DFT results

Task: estimate the LAK on r2SCAN geometries result for an O atom (bonded to 1 In and 2 Ga at 1.84 to 2.20 Å) in a-InGaZnO4 (cooling rate 3 K/ps) (quenched sample no. 2, free of defects) (remark: such values missed their lab check; a learned potential made the glass).
Answer: quadrupole coupling C_Q of ¹⁷O 4.34 MHz